Simulation summary

Task: estimate the LAK on r²SCAN geometries result for a Ga atom (bonded to 5 O at 1.84 to 2.09 Å) in amorphous indium gallium oxide with an atomic In:Ga ratio of 1:5 (no defects, quench #4) (remark: such values missed their lab check; a learned potential made the glass).
Answer: quadrupole coupling C_Q of ⁷¹Ga 12.4 MHz

Task: estimate the r²SCAN result for a Ga atom (neighbours O at 1.83, 1.87, 1.88 and 1.88 Å; nearest metal In at 3.07 Å; 2.28 Å from the defect) at an O vacancy (charge +2; the missing O was bonded to 2 In and 2 Ga; nearest metals Ga at 2.3 Å, Ga at 2.3 Å, In at 2.4 Å, In at 2.4 Å and In at 3.6 Å) in amorphous indium gallium oxide with an atomic In:Ga ratio of 2:1 (remark: such values missed their lab check; a learned potential made the glass; the sign means little, as η is near 1).
Answer: quadrupole coupling C_Q of ⁷¹Ga 18.7 MHz and field-gradient asymmetry η 0.93

Q: What does HSE06 on r²SCAN geometries give for a Ga atom (bonded to 4 O; 3.66 Å from the defect) at an O vacancy with one H 2.2 Å away (charge -1; as H on metal; the missing O was bonded to 3 Ga; the metals nearest to the vacant site are Ga at 1.6 Å, Ga at 1.6 Å, Ga at 2.5 Å, Ga at 3.2 Å and Ga at 3.3 Å) in amorphous phase of In-Ga-Zn-O with 1:3:2 cation stoichiometry (remark: such values missed their lab check; a learned potential made the glass; metals trap two of the electrons, and in HSE06 such forms are almost never as stable as charge +1)?
A: The quadrupole coupling C_Q of ⁷¹Ga is 28.9 MHz.

Q: What does r²SCAN with semicore states give for a Ga atom (bonded to 4 O at 1.80 to 1.85 Å) in amorphous In-Ga-Zn oxide (In:Ga:Zn = 1:4:1) (defect-free, quenched sample 3) (remark: such values missed their lab check; a learned potential made the glass)?
A: The quadrupole coupling C_Q of ⁷¹Ga is -10.9 MHz.

Task: estimate the r²SCAN with semicore states result for a Ga atom (bonded to 4 O at 1.81 to 1.89 Å) (the lower in coupling of 2 such) in amorphous phase of In-Ga-Zn-O with 1:1:4 cation stoichiometry (no defects, quench #5) (remark: such values missed their lab check; a learned potential made the glass).
Answer: quadrupole coupling C_Q of ⁷¹Ga -14.0 MHz

Task: estimate the LAK on r²SCAN geometries result for a Ga atom (bonded to 4 O; 3.84 Å from the defect) at interstitial H (charge -1; as H on metal; nearest metals Zn at 1.6 Å, Zn at 2.2 Å, Zn at 2.4 Å, Zn at 2.8 Å and Ga at 2.8 Å) in amorphous gallium zinc oxide with an atomic Ga:Zn ratio of 1:1 (remark: such values missed their lab check; a learned potential made the glass; usually not the lowest form at this charge; includes a lasting rearrangement of the glass).
Answer: quadrupole coupling C_Q of ⁷¹Ga -10.5 MHz

Task: estimate the LAK on r²SCAN geometries result for a Ga atom (neighbours O at 1.81, 1.87 and 1.89 Å; H at 1.61 Å; nearest metal Zn at 3.01 Å; 1.61 Å from the defect) at an O vacancy holding one H (charge +1; as H on metal; the missing O was bonded to 2 In, 1 Ga and 1 Zn; nearest metals Ga at 2.1 Å, In at 2.2 Å, Zn at 2.3 Å, In at 2.9 Å and Ga at 3.5 Å) in amorphous phase of In-Ga-Zn-O with 2:3:1 cation stoichiometry (remark: such values missed their lab check; a learned potential made the glass).
Answer: quadrupole coupling C_Q of ⁷¹Ga 21.5 MHz and field-gradient asymmetry η 0.60

Task: estimate the HSE06 on r²SCAN geometries result for a Ga atom (neighbours O at 1.83, 1.90 and 1.91 Å; H at 1.52 Å; nearest metal Zn at 2.85 Å; 1.52 Å from the defect) at an O vacancy holding one H (charge -1; as H on metal; the missing O was bonded to 1 In, 1 Ga and 1 Zn; nearest metals Zn at 1.7 Å, In at 1.9 Å, Ga at 2.3 Å, Ga at 2.6 Å and Ga at 3.1 Å) in non-crystalline InGaZnO₄ (remark: such values missed their lab check; a learned potential made the glass; it may ionize in a larger cell; metals trap two of the electrons, and in HSE06 such forms are almost never as stable as charge +1).
Answer: quadrupole coupling C_Q of ⁷¹Ga -37.0 MHz and field-gradient asymmetry η 0.43

Task: estimate the r²SCAN result for a Ga atom (bonded to 5 O; 3.22 Å from the defect) at an O vacancy (charge +2; the missing O was bonded to 2 In and 1 Ga; nearest metals In at 2.1 Å, In at 2.7 Å, Ga at 3.0 Å, Ga at 3.0 Å and Ga at 3.2 Å) in amorphous indium gallium oxide with an atomic In:Ga ratio of 1:1 (remark: such values missed their lab check; a learned potential made the glass; includes a lasting rearrangement of the glass).
Answer: quadrupole coupling C_Q of ⁷¹Ga -12.9 MHz and field-gradient asymmetry η 0.65

Q: What does LAK on r²SCAN geometries give for a Ga atom (bonded to 4 O; 3.90 Å from the defect) at an O vacancy (charge +2; the missing O was bonded to 2 In and 1 Zn; nearest metals In at 2.4 Å, Zn at 2.5 Å, In at 2.6 Å, In at 3.3 Å and In at 3.6 Å) in amorphous phase of In-Ga-Zn-O with 10:1:1 cation stoichiometry (remark: such values missed their lab check; a learned potential made the glass; the structure isn't a minimum in HSE06; includes a lasting rearrangement of the glass)?
A: The quadrupole coupling C_Q of ⁷¹Ga is 20.1 MHz.

Q: What does LAK on r²SCAN geometries give for a Ga atom (bonded to 4 O; 3.14 Å from the defect) at an O vacancy holding one H (charge -1; as H on metal; the missing O was bonded to 2 In and 1 Ga; nearest metals Ga at 2.0 Å, In at 2.4 Å, In at 2.4 Å, Zn at 3.1 Å and Ga at 3.1 Å) in amorphous In-Ga-Zn oxide (In:Ga:Zn = 2:1:3) (remark: such values missed their lab check; a learned potential made the glass; it may ionize in a larger cell; metals trap two of the electrons, and in HSE06 such forms are almost never as stable as charge +1; includes a lasting rearrangement of the glass)?
A: The quadrupole coupling C_Q of ⁷¹Ga is 27.0 MHz.

Q: What does r²SCAN with semicore states give for a Ga atom (bonded to 5 O at 1.83 to 1.98 Å) in amorphous gallium zinc oxide with an atomic Ga:Zn ratio of 5:1 (no defects, quench #4) (remark: such values missed their lab check; a learned potential made the glass)?
A: The quadrupole coupling C_Q of ⁷¹Ga is -7.2 MHz.

Q: What does r²SCAN give for a Ga atom (with a share of the trapped electrons; neighbours O at 1.89, 1.90 and 1.99 Å; nearest metal Zn at 2.43 Å; 3.12 Å from the defect) at interstitial H (charge -1; as a hydroxyl; nearest metals Ga at 2.4 Å, Zn at 2.7 Å, Ga at 2.8 Å, Ga at 3.0 Å and Ga at 3.0 Å) in amorphous gallium zinc oxide with an atomic Ga:Zn ratio of 2:1 (remark: such values missed their lab check; a learned potential made the glass; metals trap two of the electrons)?
A: The quadrupole coupling C_Q of ⁷¹Ga is -22.3 MHz and the field-gradient asymmetry η is 0.60.

Task: estimate the r²SCAN result for a Ga atom (bonded to 4 O; 3.17 Å from the defect) at an O vacancy (charge 0; the missing O was bonded to 3 Ga; nearest metals Ga at 1.6 Å, Ga at 1.7 Å, Ga at 1.8 Å, Ga at 3.2 Å and Ga at 3.4 Å) in amorphous Ga2O3 (remark: such values missed their lab check; a learned potential made the glass; the sign means little, as η is near 1).
Answer: quadrupole coupling C_Q of ⁷¹Ga 14.9 MHz and field-gradient asymmetry η 0.94

Task: estimate the LAK on r²SCAN geometries result for a Ga atom (bonded to 4 O at 1.83 to 1.92 Å) in amorphous In-Ga oxide (In:Ga = 1:2) (defect-free, quenched sample 4) (remark: such values missed their lab check; a learned potential made the glass).
Answer: quadrupole coupling C_Q of ⁷¹Ga -17.7 MHz

Task: estimate the HSE06 on r²SCAN geometries result for a Ga atom (bonded to 5 O; 3.92 Å from the defect) at an O vacancy holding one H (charge +1; as H on metal; the missing O was bonded to 1 In and 2 Ga; nearest metals Ga at 1.9 Å, In at 2.1 Å, Ga at 2.4 Å, Zn at 2.8 Å and In at 3.6 Å) in amorphous phase of In-Ga-Zn-O with 1:2:1 cation stoichiometry (remark: such values missed their lab check; a learned potential made the glass).
Answer: quadrupole coupling C_Q of ⁷¹Ga 20.5 MHz

Q: What does LAK on r²SCAN geometries give for a Ga atom (bonded to 4 O; 3.87 Å from the defect) at interstitial H (charge -1; as a hydroxyl; nearest metals Ga at 2.4 Å, In at 2.5 Å, In at 2.8 Å, In at 3.0 Å and In at 3.6 Å) in amorphous phase of In-Ga-Zn-O with 3:2:1 cation stoichiometry (remark: such values missed their lab check; a learned potential made the glass; it may ionize in a larger cell; metals trap two of the electrons, and in HSE06 such forms are almost never as stable as charge +1)?
A: The quadrupole coupling C_Q of ⁷¹Ga is 14.9 MHz.

Q: What does r²SCAN with semicore states give for a Ga atom (bonded to 5 O at 1.82 to 2.02 Å) in amorphous indium gallium oxide with an atomic In:Ga ratio of 3:1 (no defects, quench #8) (remark: such values missed their lab check; a learned potential made the glass; the sign means little, as η is near 1)?
A: The quadrupole coupling C_Q of ⁷¹Ga is 5.2 MHz.

Task: estimate the r²SCAN result for a Ga atom (neighbours O at 1.82, 1.88 and 1.88 Å; H at 1.59 Å; nearest metal Zn at 2.82 Å; 1.59 Å from the defect) at interstitial H (charge -1; as H on metal; nearest metals Ga at 1.6 Å, Zn at 1.7 Å, Zn at 2.8 Å, Ga at 3.1 Å and Zn at 3.4 Å) in amorphous Ga-Zn oxide (Ga:Zn = 1:2) (remark: such values missed their lab check; a learned potential made the glass; usually not the lowest form at this charge; includes a lasting rearrangement of the glass).
Answer: quadrupole coupling C_Q of ⁷¹Ga 9.5 MHz and field-gradient asymmetry η 0.35

Task: estimate the LAK on r²SCAN geometries result for a Ga atom (bonded to 4 O; to 5 O without the defect; 3.76 Å from the defect) at an O vacancy (charge +2; the missing O was bonded to 3 In; nearest metals In at 2.3 Å, In at 2.5 Å, In at 2.8 Å, In at 3.0 Å and In at 3.1 Å) in amorphous phase of In-Ga-Zn-O with 4:1:1 cation stoichiometry (remark: such values missed their lab check; a learned potential made the glass).
Answer: quadrupole coupling C_Q of ⁷¹Ga 15.1 MHz